[HSE06 on r2SCAN geometries] a-InGaZnO (In:Ga:Zn = 5:1:6), O atom (bonded to 2 In and 2 Zn at 1.93 to 2.19 Å), defect-free, melt-quenched sample 6 (remark: such values missed their lab check; a learned potential made the glass): ¹⁷O quadrupolar coupling constant C_Q = 1.64 MHz
[HSE06 on r2SCAN geometries] a-InGaZnO (In:Ga:Zn = 5:1:3), O atom (bonded to 2 In and 1 Zn at 1.89 to 2.10 Å), defect-free, melt-quenched sample 5 (remark: such values missed their lab check; a learned potential made the glass; the sign means little, as η is near 1): ¹⁷O quadrupolar coupling constant C_Q = 3.44 MHz
[DFT (r2SCAN)] amorphous oxide of In and Ga in the atomic ratio 2:1, O atom (bonded to 1 In and 2 Ga; 3.36 Å from the defect) at an O vacancy holding one H (charge -1; as H on metal; the missing O was bonded to 1 In and 2 Ga; nearest metals Ga at 1.7 Å, Ga at 1.9 Å, In at 1.9 Å, In at 3.2 Å and In at 3.3 Å) (remark: such values missed their lab check; a learned potential made the glass; it may ionize in a larger cell; metals trap two of the electrons, and in HSE06 such forms are almost never as stable as charge +1): ¹⁷O quadrupolar coupling constant C_Q = 5.50 MHz, asymmetry parameter η of the electric field gradient tensor = 0.61
[HSE06 on r2SCAN geometries] amorphous oxide of Ga and Zn in the atomic ratio 5:1, O atom (neighbours Ga at 1.81 Å (which has 4 O), Ga at 1.89 Å (5 O), Ga at 2.03 Å (5 O); 2.26 Å from the defect) at an O vacancy (charge +2; the missing O was bonded to 3 Ga; nearest metals Ga at 2.2 Å, Ga at 2.5 Å, Ga at 2.6 Å, Ga at 3.1 Å and Zn at 3.1 Å) (remark: such values missed their lab check; a learned potential made the glass): ¹⁷O quadrupolar coupling constant C_Q = 4.90 MHz, asymmetry parameter η of the electric field gradient tensor = 0.60